1. Na2CdPb (F-43m): r²SCAN volume-specific absorption cross-section σ_abs/V of a small sphere in H₂O (400–700 nm) 11 μm²/μm³, volume-specific absorption cross-section σ_abs/V of a small sphere in H₂O (700–1350 nm) 4.4 μm²/μm³
2. Li₂PbMgCl₆ (R3, #146): r²SCAN occupation n_6s per Pb atom 2.0, lead 6s band centre (filled states only, valence band top at zero) -5.73 eV, occupation n_6p per Pb atom 1.2, occupation n_3p per Cl atom 5.7, chlorine 3p band centre (filled states only, valence band top at zero) -1.76 eV
3. TlPd₂S₃ (R3̄m, #166): r²SCAN Bader partial charge averaged over Tl sites 0.62 e, Bader partial charge averaged over Pd sites 0.39 e, Bader partial charge averaged over S sites -0.47 e
4. C24H32N2O4 (P-1): r²SCAN+rVV10 electric field gradient (EFG) V_zz at nitrogen nuclei -7.25 ×10²¹ V/m², η_Q(N) 0.06, modulus of the nitrogen nuclear quadrupole coupling e²Qq/h 3.58 MHz, max. NQR freq. (N) 2.74 MHz